Calculated properties

According to r2SCAN, La8GaSn2 (C2/m) has a formation energy of -0.50 eV/atom.
At the r2SCAN level, Sn2AsP (R-3m) shows a mean Bader basin volume (Sn) of 20.7 Å³, a mean Bader basin volume (As) of 25.2 Å³ and a mean Bader basin volume (P) of 23.6 Å³.
At the r2SCAN level, Mg2RuAl3 (P63/mmc) shows an interband ε2 (0.5 eV) of 52, an interband ε2 (0.75 eV) of 40, an interband ε2 (1 eV) of 35, an interband ε2 (1.25 eV) of 26, an interband ε2 (1.5 eV) of 21 and an interband ε2 (2 eV) of 20.
At the r2SCAN level, Ti2V2Mn (I4/mmm) (remark: metallic, and in good metals electrons carry most of the heat) shows a bulk over shear modulus of 2.21, a longitudinal sound speed of 5.50 km/s, a transverse sound speed of 2.92 km/s, a mean sound speed of 3.26 km/s, a Debye temperature of 396 K and a minimum lattice thermal conductivity of 1.1 W/(m K).
According to r2SCAN, BaCa2LaIn4 (R-3m) has an interband ε2 (0.5 eV) of 54, an interband ε2 (0.75 eV) of 31, an interband ε2 (1 eV) of 18, an interband ε2 (1.25 eV) of 19, an interband ε2 (1.5 eV) of 22 and an interband ε2 (2 eV) of 20.
At the r2SCAN level, La2PtGe2 (C2/m) shows a volume of 24.7 Å³/atom.
According to r²SCAN+rVV10, Cs6GaSb3 (P21/m) has a band centre from the valence band top (filled shells, Sb 5s) of -7.91 eV, an electrons per atom (filled shells, Sb 5p) of 4.4 and a band centre from the valence band top (filled shells, Sb 5p) of -0.89 eV.
At the r2SCAN level, TaNi4Zn5 (P4/mmm) shows a field gradient Vzz (Ta) of 19.9 ×10²¹ V/m², a field gradient's asymmetry (Ta) of 0.00, a quadrupole coupling size (Ta) of 1527 MHz and a highest NQR line (Ta) of 327 MHz.
According to r2SCAN, MoPt14Cu (P4/mmm) has an absorption of a small sphere in water (400 to 700 nm) of 10 μm²/μm³ and an absorption of a small sphere in water (700 to 1350 nm) of 1.8 μm²/μm³.
At the r2SCAN level, Sc2CoZn16 (R3m) shows a volume of 14.8 Å³/atom.
According to HSE06, AgSnCl6 (C2/m) has a theoretical least direct gap of 1.68 eV and a theoretical band gap with spin-orbit coupling of 1.60 eV.
According to r²SCAN+rVV10, GaGeAsSe (P3m1) has an electrons per atom (filled shells, As 4s) of 1.7, a band centre from the valence band top (filled shells, As 4s) of -10.74 eV, an electrons per atom (filled shells, As 4p) of 3.4, a band centre from the valence band top (filled shells, As 4p) of -3.21 eV, an electrons per atom (filled shells, Se 4p) of 4.4 and a band centre from the valence band top (filled shells, Se 4p) of -3.98 eV.
According to r2SCAN, BaMg2ZnGe (I4mm) has a states at the Fermi level of 0.37 per eV per atom.
According to r2SCAN, MgPdAgSn (F-43m) has an elastic constant (C11) of 110 GPa, an elastic constant (C12) of 93.9 GPa and an elastic constant (C44) of 56.1 GPa.
At the r2SCAN level, CrMn2Fe (P4/mmm) shows a volume of 12.4 Å³/atom.
According to r²SCAN+rVV10, Be2(BO3)(OH)·H2O (Cc) has an electron mass within layers of 0.57 m_e, an electron density of states mass of 0.54 m_e, an effective density of conduction states at 300 K of 1e+19 per cm³, a distance to the next conduction band of 1.21 eV, a hole mass of 7.8 m_e and a hole mass within layers of 7.8 m_e.